hybrid DFT (HSE06) run on Pb₃CdS₂Se₂(112̄0) (space group #166), 4.2-Å-thick slab finished: ionization energy = 5.45 eV
hybrid DFT (HSE06) run on Ba₂AuP(112̄0) (space group #166), 4.6-Å-thick slab finished: ionization energy = 3.49 eV
DFT (r2SCAN) run on MnNiF₆(112̄0) (space group #148), 9.9-Å-thick slab finished: ionization energy = 8.28 eV
hybrid DFT (HSE06) run on scheelite-type CsTcO₄(0 0 1), 13.9-Å-thick slab finished: ionization energy = 8.49 eV
hybrid DFT (HSE06) run on NaIBr₂(112̄0) (space group #194), 4.6-Å-thick slab finished: ionization energy = 7.23 eV
DFT (r2SCAN) run on RbNaMgO₂(0 0 1) (space group #15), 4.6-Å-thick slab finished: ionization energy = 3.42 eV
rev-vdW-DF2 run on ordered Ga₀.₅Al₀.₅Sb(1 0 0) (space group #31), 4.3-Å-thick slab finished: ionization energy = 5.38 eV
rev-vdW-DF2 run on Sc2Se3 (space group P-3m1), sheet, 2 layers finished: ionization energy = 6.38 eV